Task: estimate the rev-vdW-DF2 result for conversion of one Mo(CH2CHCH2)4(g) with 12 H2O(g) to Mo(s), releasing 12 CO(g) and 22 H2(g) (remark: this method missed its lab check, putting depositions too far uphill).
Answer: electronic reaction energy 19.59 eV, reaction free energy with each gas at 1 bar (200 °C) 1.62 eV, reaction free energy with each gas at 1 bar (300 °C) -1.16 eV and reaction free energy with each gas at 1 bar (400 °C) -3.98 eV

Task: estimate the r²SCAN+rVV10//rev-vdW-DF2 result for the reaction Ru(cymene)(chd)(g) + 2 CH3CH(CH3)OH(g) → Ru(s) + C6H6(g) + 2 CH3C(CH3)O(g) + 5 C2H4(g) (chd: 1,3-cyclohexadiene, cymene: p-cymene) (remark: this method missed its lab check, putting depositions too far uphill).
Answer: electronic reaction energy 4.20 eV, reaction free energy with each gas at 1 bar (200 °C) -0.47 eV, reaction free energy with each gas at 1 bar (300 °C) -1.34 eV and reaction free energy with each gas at 1 bar (400 °C) -2.19 eV

Q: What does optB88-vdW//rev-vdW-DF2 give for the reaction 1/2 [RhCl3]2(g) + 3/2 H2(g) → Rh(s) + 3 HCl(g) (remark: this method missed its lab check, putting depositions too far uphill)?
A: The electronic reaction energy is -1.50 eV, the reaction free energy with each gas at 1 bar (200 °C) is -2.11 eV, the reaction free energy with each gas at 1 bar (300 °C) is -2.24 eV and the reaction free energy with each gas at 1 bar (400 °C) is -2.36 eV.